{"compound": "Sn₃VSe₃Te₅", "space_group": "P3m1", "method": "r²SCAN+rVV10", "density ρ [g/cm³]": 6.394, "mean NN distance [Å]": 2.860, "a [Å]": 3.918, "length of lattice vector c [Å]": 25.05, "average distance from the Sn site to its 6 nearest neighbors [Å]": 2.977}
{"compound": "ruthenium aluminum silicide (Ru₆AlSi)", "space_group": "P4/mmm", "method": "r2SCAN meta-GGA", "density ρ [g/cm³]": 10.18, "mean NN distance [Å]": 2.643, "a [Å]": 3.816, "length of lattice vector c [Å]": 7.411, "average distance from the Ru site to its 12 nearest neighbors [Å]": 2.673}
{"compound": "AlGa₂N₂P", "space_group": "P3m1", "method": "r2SCAN meta-GGA", "density ρ [g/cm³]": 4.559, "mean NN distance [Å]": 1.992, "a [Å]": 3.363, "length of lattice vector c [Å]": 8.383}
{"compound": "Mn2Pd4SiGe", "space_group": "Amm2", "system": "spins alternating (100) planes", "method": "DFT (PBEsol)", "density ρ [g/cm³]": 9.173, "mean NN distance [Å]": 2.495}
{"compound": "BaMoAsO₆", "space_group": "P3̄1m", "method": "r2SCAN meta-GGA", "density ρ [g/cm³]": 5.159, "mean NN distance [Å]": 1.996, "a [Å]": 5.063, "length of lattice vector c [Å]": 11.72}
{"compound": "ordered ZnS₀.₅Se₀.₅", "space_group": "P4̄m2", "method": "DFT (PBEsol)", "density ρ [g/cm³]": 4.829, "mean NN distance [Å]": 2.361, "a [Å]": 3.889, "length of lattice vector c [Å]": 5.498, "minimum Zn–neighbor distance d_min [Å]": 2.339}
{"compound": "Co3Pt4Cu5", "space_group": "P3m1", "method": "r2SCAN meta-GGA", "density ρ [g/cm³]": 13.63, "mean NN distance [Å]": 2.540, "a [Å]": 2.647, "length of lattice vector c [Å]": 25.59, "average distance from the Pt site to its 12 nearest neighbors [Å]": 2.717}
{"compound": "In₃AlN₂As₂", "space_group": "Pmm2", "method": "r2SCAN meta-GGA", "density ρ [g/cm³]": 5.781, "mean NN distance [Å]": 2.218, "a [Å]": 3.709, "unit-cell edge length b [Å]": 7.817, "length of lattice vector c [Å]": 5.442, "average distance from the As site to its 4 nearest neighbors [Å]": 2.526}
{"compound": "nickel copper hydride (NiCuH₆)", "space_group": "R3̄", "method": "r2SCAN meta-GGA", "density ρ [g/cm³]": 3.858, "mean NN distance [Å]": 1.545, "a [Å]": 4.244, "length of lattice vector c [Å]": 10.62, "average distance from the H site to its 2 nearest neighbors [Å]": 1.578}
{"compound": "HfZr2Pt4Bi4", "space_group": "I-42m", "method": "HSE06 hybrid DFT", "density ρ [g/cm³]": 12.31, "mean NN distance [Å]": 2.736, "a [Å]": 6.486, "length of lattice vector c [Å]": 12.68, "average distance from the Bi site to its first coordination shell [Å]": 2.937}
{"compound": "In₃B₂AsSb₄", "space_group": "Imm2", "method": "r2SCAN meta-GGA", "density ρ [g/cm³]": 5.822, "mean NN distance [Å]": 2.545, "a [Å]": 4.136, "unit-cell edge length b [Å]": 4.152, "length of lattice vector c [Å]": 30.83, "average distance from the B site to its 4 nearest neighbors [Å]": 2.379}
{"compound": "Na3MnO4", "space_group": "I-42m", "method": "HSE06 hybrid DFT", "density ρ [g/cm³]": 2.835, "mean NN distance [Å]": 1.956, "a [Å]": 5.798, "length of lattice vector c [Å]": 6.548, "average distance from the Na site to its 4 nearest neighbors [Å]": 2.405}